r2SCAN+rVV10 run on organosilicate glass (SiCOH) with CH3/Si = 1/3 (Si30C10O55H30 model), reaction Si-O + H2S → Si-SH + H-O of one molecule with one Si-O bond, at one 1.62 Å bond picked as typical, with the attacked Si bonded to 4 O, and the leaving O to 2 Si at an angle of 137° to the bond, in the product (remark: the glass is a bond-switching model; the attacked bond doesn't fully break) finished: interatomic distance from the attacked Si center to the leaving-group O = 2.00 Å, Si(attacked)–S(molecule) distance = 2.17 Å, internuclear distance r from the transferred H to the S of the attacking molecule = 3.49 Å, d(O_leaving–H_transferred) = 1.00 Å
harmonic transition-state theory on rev-vdW-DF2 run on Al(C2H5)3* ⟶ Al(C2H5)2* + C2H5* on Al/Rh-terminated RhAl(110) with a prior C2H5 areal density of 4.0 per nm², 1.01 nm² cell (remark: this method missed its lab check on clean surfaces' barriers; it may split as it lands; the barrier may be too high, as the path starts above the reactants' lowest state; the layer rearranges into a higher form than its reference, and a lower one may exist; the saddle is mainly another motion than the bond's breaking; may be too fast, as any rise to the separated fragments isn't counted) finished: log10 of the forward rate coefficient in s⁻¹ at 200 °C = 4.5, log10 of the forward rate coefficient in s⁻¹ at 300 °C = 5.9, log10 of the forward rate coefficient in s⁻¹ at 400 °C = 6.9
rev-vdW-DF2 run on reaction Zr(CH3O)(MeCp)2(CH3)* → Zr(CH3O)(MeCp)2* + CH3* on Al-terminated D023-ZrAl3(110) (remark: this method missed its lab check) finished: intrinsic activation energy of the surface step, from the adsorbed reactant = 0.44 eV, apparent activation barrier, referenced to the gas-phase reactant = -0.87 eV
r2SCAN run on amorphous mixed oxide of indium, gallium and zinc in the atomic proportions 5:1:3, O atom (bonded to 3 In and 1 Zn; 3.97 Å from the defect) at interstitial H (charge -1; as a hydroxyl; nearest metals Zn at 2.6 Å, Zn at 2.6 Å, In at 2.6 Å, In at 2.6 Å and Ga at 2.7 Å) (remark: such values missed their lab check; a learned potential made the glass; metals trap two of the electrons, and in HSE06 such forms are almost never as stable as charge +1; includes a lasting rearrangement of the glass) finished: C_Q (e²qQ/h) of ¹⁷O = 2.37 MHz, asymmetry ηQ of the quadrupole coupling tensor = 0.54
r2SCAN+rVV10 run on SiMe3(NMe2) adsorbed on α-quartz SiO2(0001) with 9.7 F per nm², coverage 0.70 per nm², intact finished: shortest adsorbate–surface N–Si distance = 2.05 Å, largest Si-N bond length change upon adsorption = 0.119 Å, largest C-N bond length change upon adsorption = 0.039 Å, largest Si-C bond length change upon adsorption = -0.019 Å
HSE06 run on hafnon (HfSiO4), vacancy-Si pair (V(Hf)–Si(Hf)), charge 0, spin 1, about C1 symmetry, nucleus: O with 1 Si at 1.70 Å and 1 Hf at 2.37 Å, with the most spin finished: ¹⁷O Fermi contact term = -20.0 MHz, ¹⁷O anisotropic HFCC A_aniso (A∥ = A_iso + 2A_aniso) = -65.3 MHz, eQV_zz/h at the ¹⁷O nucleus = -14.8 MHz, asymmetry of the EFG tensor = 0.36, integrated spin magnetization in the atom's Voronoi volume = 0.888 electrons, net s-electron spin within the atom's projector augmented-wave sphere = 0.011 electrons
r2SCAN run on tetragonal WSi2 (I4/mmm), Si-site vacancy (V(Si)) (remark: this method missed its lab check on diffusion in compounds; may not be converged with the cell's size) finished: activation enthalpy of diffusion perpendicular to c, ΔHf + ΔHm, at stoichiometry and 300 °C = 2.68 eV, defect formation energy plus migration barrier along the c axis, stoichiometric crystal at 300 °C = 3.30 eV
r2SCAN run on amorphous mixed oxide of indium, gallium and zinc in the atomic proportions 1:3:6, Zn atom (bonded to 4 O; 2.11 Å from the defect) at an O vacancy (charge +2; the missing O was bonded to 4 Zn; nearest metals Zn at 2.1 Å, Zn at 2.6 Å, Zn at 2.8 Å, Zn at 2.9 Å and Ga at 3.5 Å) (remark: such values missed their lab check; a learned potential made the glass) finished: zinc-67 quadrupolar coupling C_Q = 29.9 MHz, asymmetry ηQ of the quadrupole coupling tensor = 0.83
PW6B95-D3(BJ)//ωB97X-D3(BJ) run on the reactant complex of the gas-phase ligand exchange MoHF5 + AlH3 → MoH2F4 + AlH2F, singlet (remark: not checked against measurements) finished: H(298 K) − ΣH(free reactants, 298 K) = -30.8 kJ mol⁻¹
HISS run on 2H-AlN, substitutional Fe on the Al site (Fe(Al)), net spin 5 μB at charge 0 and 4 μB at charge -1 (remark: this method missed its lab check) finished: charge-state transition level (-/0) referenced to the VBM = 3.51 eV, charge-state transition level (-/0) under the CBM = 3.11 eV; vs experiment: AlN (P63mc): defect level above the valence band 3 eV (polycrystal, for Fe, acceptor, (-/0) transition, Al site, PL excitation spectroscopy), defect level above the valence band 3 eV (polycrystal, for Fe, acceptor, (-/0) transition, photoluminescence excitation spectroscopy)
HSE06 run on monoclinic HfO2, vacancy-Mg pair (V(O)–Mg(Hf)), on the O site with 3 Hf neighbours at a mean 2.08 Å, net spin 0 μB at charge +2 and 1 μB at charge +1 (remark: one charge is never the lowest (negative U); one vibration describes it poorly; from an extrapolated curve; such values missed their lab check) finished: S (q = +2, from the q = +1 geometry) = 39
r2SCAN+rVV10 run on bare Ir(111), gain peak (mostly the C-H stretch of CH3 bonded to N) in the infrared difference spectrum (after less before, reacting groups only, field normal to the surface, 20 cm-1 line width) of the step Hf(NMe2)4 → Hf(NMe2)3* + NMe2*, 1.0 nm² cell (remark: not checked against measurements; the product may have lower forms) finished: per-cell gain in infrared absorption intensity, given as that of one equally tall line = 75 km/mol
r2SCAN run on zircon (ZrSiO4), substitutional Cr on the Zr site (Cr(Zr)) finished: distance between Cr and its nearest neighbor O in the -2 charge state = 2.12 Å, off-center distance of the Cr dopant, charge state -2 = 0.02 Å
r2SCAN + one-dimensional multiphonon theory with HSE06 coupling run on HfZrO4 (Pc), substitutional N on the O site (N(O)), on the O site with 2 Hf + 1 Zr neighbours at a mean 2.11 Å, net spin 1 μB at charge 0 and 0 μB at charge -1, in a metastable form at charge -1 (remark: one charge is never the lowest (negative U); the host also self-traps holes; from an extrapolated curve; other routes probably dominate; near or past the s-wave limit, so it only shows fast capture; such values missed their lab check badly, and real capture can be far faster) finished: σp(T = 300 K) for direct multiphonon capture of a hole at a defect of charge -1 = 5.6e-14 cm²
r2SCAN+rVV10 run on (100) surface of Si0.5Ge0.5 in the 2×1 reconstruction with one F at each end of every dimer, etch step (*GeF)(*Si)2SiF + F2(g) → (*GeF)(*Si)SiF2 + *SiF (F2 breaking the Si-Si back bond), at the Si that starts bonded to F at 1.59, Si at 2.35, Si at 2.35 and Ge at 2.47 Å, whose 2.35 Å bond breaks, 1.22 nm² cell (remark: not checked against measurements; one random arrangement of the alloy) finished: energy of reaction (infinitely separated reactants to product) = -7.37 eV
ωB97M-V/SMD//B3LYP-D4 run on the aqueous cleavage of the Ge-O bond of Ge(OH)3-OSiH3 (a cluster model of SiGe's oxide) by water, 2 further explicit waters, in pure water, associative path (remark: this method missed its lab check) finished: electronic energy of INT3 (adduct) relative to the separated reactants = -20.1 kJ mol⁻¹, electronic energy ΔE of transition state 4 (Ge–O bond rupture) referenced to the free reactants = -18.1 kJ mol⁻¹, ΔEel(separated reactants → product complex) = -38.2 kJ mol⁻¹